Calculated properties

Task: estimate the r2SCAN result for Al-site Si (Si(Al)) in Al2Ag3Au8 (Cmmm, No. 65) (1 in 4).
Answer: near-Fermi-level density of states (DOS, window half-width ≈ 0.4 eV) 0.297 states/eV per atom

Task: estimate the PET-OMAD-S (machine-learned potential) result for InSrClBr2 (P21/m, No. 11).
Answer: mean atomic volume 33 Å³ per atom

Q: What does SG4 give for Be7MgC4 (P-43m, No. 215)?
A: The polycrystalline longitudinal sound velocity is 12.34 km s⁻¹, the transverse acoustic velocity vT in polycrystalline form is 7.679 km s⁻¹ and the θD^el is 1288 K.

Task: estimate the LDA result for Al6AsP5 (Cm, No. 8).
Answer: mean atomic volume 20 Å³ per atom

Task: estimate the HSE12 result for AlGa2Sb3 (Cmc21, No. 36).
Answer: calculated maximum gap around the Fermi energy 1.217 eV and calculated energy gap between occupied and unoccupied states 1.217 eV

Q: What does r2SCAN0 give for a neutral O interstitial in MgZrGe2O7 (C2) (33-atom cell)?
A: The calculated maximum gap around the Fermi energy is 4.241 eV, the calculated energy gap between occupied and unoccupied states is 4.241 eV, the net magnetic moment of the simulation cell (spin only) is 2 Bohr magnetons and the maximum atom-resolved spin moment is 1.493 Bohr magnetons.

Q: What does r2SCAN give for ZnTe(010) (Pmmn, No. 59) (13.2 Å film)?
A: The ionization energy is 5.3 eV.
Measurements on ZnTe (cubic) find an ionisation energy of 5.76 eV (298 K, photoelectric threshold).

Task: estimate the HSEsol result for the (11-20) surface of MgSc4AgZn2 (R-3m) (7.2 Å film).
Answer: E_vac − EF 4.0 eV

Q: What does EAM (force field) give for Ti6Mo2Al3Co (Cmmm)?
A: The modulus of rigidity (Hill average) is 30.33 GPa, the Hill-averaged Young's modulus is 82.65 GPa, the maximum phonon frequency at Γ (simulation cell) is 285.6 cm-1, the Ti3MoAl2–Ti3MoCo2 mixing energy (Cmmm endmembers as reference) is 1.219 meV per atom, the Poisson's ratio (Hill) is 0.363 and the polycrystalline longitudinal sound velocity is 5.268 km s⁻¹.

Task: estimate the OFR2 result for Ca-site W (W(Ca)) in Ga4CaO7 (C2/c, No. 15) (1 in 4) (remark: doubtful: the moment doesn't fit the electron count, so bands are partly filled on this k-mesh).
Answer: calculated maximum gap around the Fermi energy 2.282 eV and calculated energy gap between occupied and unoccupied states 0.000 eV

Q: What does PBEsol give for VNb2Si2 (P4/mbm, No. 127)?
A: The K0 is 205 GPa.

Task: estimate the HSE06 result for Zr4N5(001) (C2/m, No. 12) (6.8 Å film).
Answer: near-Fermi-level density of states (DOS, window half-width ≈ 0.2 eV) 0.195 states/eV per atom

Q: What does MACE-MPA-0 (machine-learned potential) give for Ru4TiGe3 (Pmmm, No. 47)?
A: The formation energy per atom is -0.4 eV per atom.

Task: estimate the HSE06 result for Mo3Cs2As3 (P-6m2, No. 187).
Answer: near-Fermi-level density of states (DOS, window half-width ≈ 0.4 eV) 0.323 states/eV per atom

Task: estimate the HISS result for Al2CuSc3(101) (P4/mmm, No. 123) (15.3 Å film) (remark: doubtful: it includes the strain energy of another functional's geometry).
Answer: specific surface energy 1.7 J/m²

Q: What does PBEsol give for a slab model of the (11-20) surface of Hf2YN3 (about 10 Å thick (on the ordered crystal's own axes), with Sc for the outermost Y)?
A: The E_vac − EF is 3.0 eV.

Task: estimate the r2SCAN+D3(BJ)-ATM+SOC result for SrKSb(10-10) (P63/mmc, No. 194) (20.0 Å film) (remark: doubtful: it includes the strain energy of another functional's geometry).
Answer: specific surface energy 1.0 J/m²

Q: What does EAM (force field) give for Cu5Ag2(100) (I4/mmm, No. 139) (6.9 Å film)?
A: The specific surface energy is 1.3 J/m².

Task: estimate the r2SCAN+SOC result for neutral antisite Cu on the Ca sublattice (Cu(Ca)) in CuPt3Ca2 (R-3m, No. 166) (24-atom cell).
Answer: near-Fermi-level density of states (DOS, window half-width ≈ 0.4 eV) 0.461 states/eV per atom

Q: What does PBEsol give for the (110) surface of V3Al (Fm-3m) (8.5 Å film)?
A: The specific surface energy is 2.4 J/m².

Q: What does BEEF-vdW give for BiAgCa(10-10) (P63mc, No. 186) (4.2 Å film)?
A: The calculated direct band gap is 0.445 eV.

Task: estimate the PBEsol result for a (110) film of RuCuZn2 (about 8 Å thick).
Answer: near-Fermi-level density of states (DOS, window half-width ≈ 0.2 eV) 0.527 states/eV per atom

Task: estimate the vdW-DF3-opt1 result for BiIn3Ag2 (Fmm2, No. 42).
Answer: near-Fermi-level density of states (DOS, window half-width ≈ 0.2 eV) 0.439 states/eV per atom

Q: What does LDA give for In5As2Sb3 (Cm) (remark: doubtful: it includes the strain energy of another functional's geometry)?
A: The formation energy per atom is -0.1 eV per atom.